beta-silicon carbide, Ba_Si center, charge state +2, 4 unpaired electrons, free-carrier scattering neglected / r²SCAN + T-matrix and Boltzmann transport (remark: this method missed its lab check on dopants that give free carriers; the defect's scattering is probably a little low; leaves out scattering by the defect's spin or reorientation; may not be converged in the phonon mesh; rough, as it's largely extrapolated to long waves) / lattice thermal conductivity at 300 K (1e21 defects/cm³): 47.7 W/(m K)